Computed values

[ωB97M-V//r2SCAN+rVV10] (101) surface of α-cristobalite SiO₂ with 4.9 single Si-OH groups per nm², reaction C3H9OSi* + H* → C3H10OSi at a full inhibitor layer of (dimethylamino)trimethylsilane (bound by SiMe3(NMe2) + H* → SiC3H9* + C2H7N; 2.5 per nm²), 1.63 nm² of surface per supercell (remark: r2SCAN+rVV10 missed its lab check on layers' densities and losses): reaction energy (to the separated products) = 5.31 eV
[HSE06] beta-Si₃N₄, Irᵢ center, total magnetic moment 0 μB for q = -1 and 1 μB for q = -2 (remark: one charge is never the lowest (negative U); such values missed their lab check): relaxation energy (charge -1, from the geometry of charge -2) = 1.50 eV, Huang Rhys factor (charge -1, from the geometry of charge -2) = 70, effective phonon energy (charge -1, along the -1/-2 configuration coordinate) = 19 meV, effective phonon energy (charge -2, along the -1/-2 configuration coordinate) = 19 meV, emission width at 0 K (hole capture at charge -2) = 0.43 eV